DFT results

B2 INa; PW91; hole effective mass m_h* harmonically averaged over directions 0.765 m0
As2Ca2OSr2 in Cmm2, no. 35, under biaxial strain of -1% in the (100) plane; rev-vdW-DF2; hole effective mass m_h* harmonically averaged over directions 0.476 m0
ordered Na0.5Li0.5S in P3m1, no. 156; PBE+D3(BJ)-ATM; hole effective mass m_h* harmonically averaged over directions 1.435 m0
ordered In0.5Ga0.25Al0.25N in Cm, no. 8, +1.5% [100] uniaxial strain; BLYP; hole effective mass m_h* harmonically averaged over directions 0.308 m0
ordered Ge0.25Sn0.75O2 in P312, no. 149; SCAN; hole effective mass m_h* harmonically averaged over directions 4.288 m0
AlGa2N4Y in I-4, no. 82, -0.8% [001] uniaxial strain; r2SCAN meta-GGA; hole effective mass m_h* harmonically averaged over directions 1.711 m0; E_strained − E_unstrained 0.207 meV atom⁻¹; axial stress under uniaxial loading (tensile positive) -0.601 GPa
BiSbTe3, two-dimensional crystal; PBE+D3(BJ); hole effective mass m_h* harmonically averaged over directions 0.546 m0
Sb3AsSe3 in R3m, +2.4% uniaxial strain along [1-100], other dimensions held; r²SCAN+rVV10 (remark: doubtful); hole effective mass m_h* harmonically averaged over directions 1.011 m0
ordered InGa0.5Al0.5O3 in Cm, no. 8; GGA-PBEsol; hole effective mass m_h* harmonically averaged over directions 2.646 m0
ordered W0.5Mo0.5S1.5Se0.5 in Cm, no. 8, +3% biaxial strain in (100), no Poisson relaxation; r²SCAN+rVV10; hole effective mass m_h* harmonically averaged over directions 0.628 m0
O8SiSn2W in R3m, no. 160; GGA-PBEsol; hole effective mass m_h* harmonically averaged over directions 3.146 m0
PbZnSb4O12 in P-31m; GGA-PBEsol; hole effective mass m_h* harmonically averaged over directions 1.414 m0
ordered In0.5Ga0.5S0.5Se0.5 in P-6m2, no. 187; r²SCAN+D4; hole effective mass m_h* harmonically averaged over directions 0.475 m0
Al2As5B2Ga in Imm2, no. 44, -1% [100] uniaxial strain; mBJ; hole effective mass m_h* harmonically averaged over directions 0.297 m0
InSbSe3 in R3m, no. 160, under biaxial strain of -0.75% in the (0001) plane; DFT-LDA (remark: doubtful: the gap is so narrow that the bands may be inverted); hole effective mass m_h* harmonically averaged over directions 0.293 m0
CdGa2GeO8Zn2 in Cm, no. 8, -0.5% [010] uniaxial strain; WC; hole effective mass m_h* harmonically averaged over directions 2.188 m0
Cl6Cs2CuSc in P-3m1, no. 164, under biaxial strain of -0.5% in the (11-20) plane; GGA-PBEsol (remark: doubtful); hole effective mass m_h* harmonically averaged over directions 5.943 m0
ordered Zn0.5Cd0.5SiO3 in Cm, no. 8, under biaxial strain of +1.5% in the (010) plane; PBE+D3 (remark: doubtful); hole effective mass m_h* harmonically averaged over directions 0.852 m0
LaScAl2O6 in P4/mmm, at 5 GPa; GGA-PBE; hole effective mass m_h* harmonically averaged over directions 0.844 m0
ordered CaZr0.5Ti0.5O3 in P4/mmm, no. 123; GGA-PBE (remark: doubtful); hole effective mass m_h* harmonically averaged over directions 1.504 m0
NSc in P63/mmc, no. 194, under biaxial strain of +0.75% in the (0001) plane; DFT-LDA (remark: doubtful: the gap is so narrow that the bands may be inverted); hole effective mass m_h* harmonically averaged over directions 0.336 m0
O2PbSn in Cmc21, no. 36; rev-vdW-DF2; hole effective mass m_h* harmonically averaged over directions 1.393 m0
ordered In0.5Ga0.5Se in P3m1, no. 156, under biaxial strain of +0.75% in the (0001) plane; PBE+D3(BJ); hole effective mass m_h* harmonically averaged over directions 0.125 m0; E_strained − E_unstrained 0.712 meV atom⁻¹; direction-averaged in-plane stress σ_ip (positive for tension) 0.663 GPa
F2OTi in P4/mmm, no. 123, P = 3 GPa; GGA-PBE (remark: doubtful); hole effective mass m_h* harmonically averaged over directions 0.871 m0